Simulation summary

Br replacing B (3-fold site) in orthorhombic Ta3B4 in #71 (sublattice concentration 1/20) was studied in r2SCAN, where its length of lattice vector a equals 3.161 Å, its lattice parameter b equals 3.341 Å, its unit-cell parameter c equals 14.30 Å, its ⟨d⟩ from the doped site to its 3 NNs equals 2.257 Å and its relative change in volume per atom equals 4.729 %.